SCAN gives Ba2IrPtO6 in Fm-3m (remark: not the ground state) a density of states within about 0.2 eV of the Fermi level of 1.204 states/eV per atom. SCAN+rVV10 gives AlAsIn4P4 in I-4m2 a hole mass (harmonic mean over directions) of 0.191 m_e. HSE06 predicts that Li2InAlSeS3 in Cm has a mean distance from Se to its 4 nearest neighbours of 2.502 Å and a mean distance from S to its 4 nearest neighbours of 2.401 Å. r2SCAN predicts that Cd2MgS6Zn3 in P3m1 has a lowest optical phonon at the zone centre (negative if imaginary) of 31.23 cm⁻¹, a mean lattice thermal conductivity at 300 K of 8.684 W/(m K), a lattice thermal conductivity across the c axis at 300 K of 10.06 W/(m K) and a mean lattice thermal conductivity at 300 K with a single isotope of each element of 9.025 W/(m K).